DFT results

| formula | space group | method | result |
|---|---|---|---|
| As1 I4 Li1 | C2/c | r2SCAN+rVV10 | mean Bader basin volume V$_{Bader}$ of Li 4.2 Å^3; mean Bader basin volume V$_{Bader}$ of As 18.8 Å^3; mean Bader basin volume V$_{Bader}$ of I 45.4 Å^3 |
| La2 O4 Pd1 | P4/ncc | r²SCAN | mean Bader basin volume V$_{Bader}$ of La 19.4 Å^3; mean Bader basin volume V$_{Bader}$ of Pd 16.7 Å^3; mean Bader basin volume V$_{Bader}$ of O 14.3 Å^3 |